Formula & Symmetry & Case & Theory & Remark & Result \\
\hline
Y3Pd2Cu & P4/mmm & - & DFT (PBEsol) & - & B$_0$ 92 GPa \\
ZrBi$_2$SrO$_6$ & R3, rhombohedral & at a pressure of 8 GPa & hybrid DFT (HSE06) & - & theoretical smallest valence-to-conduction band gap at the same k-point 4.163 eV \\
CuV$_2$C & R3m, rhombohedral & - & DFT (r2SCAN) & - & volume per atom 11.4 Å3/atom \\
ordered Sr$_{0.5}$Ba$_{0.5}$Br & R$\bar{3}$m, rhombohedral & - & hybrid DFT (HSE06) & - & theoretical band-gap energy 0.00 eV \\
ZnLiGe & F$\bar{4}$3m, cubic & - & DFT (PBEsol) & - & DOS near E$_F$ (about ±0.2 eV) 0.353 states/eV per atom; average band velocity magnitude at E$_F$ 10.85 10⁵ m/s; Voigt–Reuss–Hill shear modulus 5.05 GPa; Young's modulus E in the Hill approximation 14.65 GPa; c$_{11}$ 55.19 GPa; c$_{12}$ 47.38 GPa \\
PbCd$_2$S$_2$Te & I$\bar{4}$m2, tetragonal & - & hybrid DFT (HSE06) & - & theoretical band-gap energy 1.73 eV \\
CsCdTlF4 & I4mm & - & hybrid DFT (HSE06) & - & theoretical band-gap energy 5.44 eV \\
RbGeSbBr6 & P312 & +1% uniaxial strain along [0001] & MS-B86bl & - & strain energy per atom 0.055 meV atom⁻¹; uniaxial stress (tension positive) 0.053 GPa \\
MgTiZnGa & Pmmm & - & SCAN+rVV10 & - & formation energy per atom -0.34 eV/atom \\
W$_2$BiKO$_8$ & I$\bar{4}$, tetragonal & same cell size and shape as AgBiW$_2$O$_8$ & WC & - & theoretical smallest valence-to-conduction band gap at the same k-point 3.248 eV \\
ordered PbSe$_{0.2}$Te$_{0.8}$ & R$\bar{3}$m, rhombohedral & - & DFT (PBEsol) & - & B$_0$ 46 GPa \\
SnZnAg$_2$S$_2$Te$_2$ & Fmm2, orthorhombic & - & PET-OMAD-S (machine-learned potential) & - & lowest Γ-point phonon frequency excluding acoustic modes (imaginary reported as negative) 37.56 cm-1 \\
TiHfN$_2$O & I4mm, tetragonal & biaxial ε$_∥$ = -1.6%, (110) plane & hybrid DFT (HSE06) & - & theoretical band-gap energy 1.98 eV \\
ordered Cs$_{0.75}$Rb$_{0.25}$AsH & P1, triclinic & at a pressure of 1 GPa & hybrid DFT (HSE06) & - & theoretical band-gap energy 1.23 eV \\
Ni$_5$V & C2/m, monoclinic & uniaxial strain ε = +1% along [001] & DFT (r2SCAN) & - & longest center-to-vertex distance in the Ni coordination polyhedron 2.514 Å \\
Zn$_4$PbSe$_2$Te$_3$ & R3m, rhombohedral & - & DFT (r2SCAN) & without LO-TO splitting & maximum zone-center phonon frequency (no LO-TO splitting) 217 cm-1 \\
In$_3$Zr$_4$Hf$_2$Mg$_3$ & P$\bar{1}$, triclinic & - & DFT (r2SCAN) & - & crystallographic density D$_x$ 7.291 g cm⁻³; unit-cell parameter c 7.646 Å; average bond length from Zr to its 12 closest atoms 3.128 Å; average bond length from Hf to its 12 closest atoms 3.125 Å \\
BiCdO$_2$I & I4mm, tetragonal & - & rMGGAC & - & median ħω of optical transitions 6.255 eV \\
Al$_5$InAsSb$_5$ & P3m1, trigonal & biaxial ε$_∥$ = +1.5%, (11$\bar{2}$0) plane & DFT (PBEsol) & - & lowest Γ-point phonon frequency excluding acoustic modes (imaginary reported as negative) 30.14 cm-1 \\
Hf$_5$NbC$_6$ & P$\bar{3}$m1, trigonal & - & r2SCAN+SOC & - & volume per atom 12.2 Å3/atom \\
BaSiP$_2$O$_8$ & C2/m, monoclinic & ε = -3% along [010], all other strain components zero & AK13 & - & theoretical smallest valence-to-conduction band gap at the same k-point 7.792 eV \\
KNaPbHgCl6 & R3 & - & DFT (r2SCAN) & - & ⟨ε$_∞$⟩ 3.488; zero-frequency electronic refractive index (directional average) 1.868 \\
MnAu & P4/mmm & - & PBEsol+DMFT & - & largest long-lived d-shell local moment in the paramagnetic state 3.894 Bohr magnetons; largest instantaneous d-electron local moment 3.974 Bohr magnetons \\
ScTi2InC & P4/mmm & - & DFT (LDA) & - & volume per atom 15.4 Å3/atom \\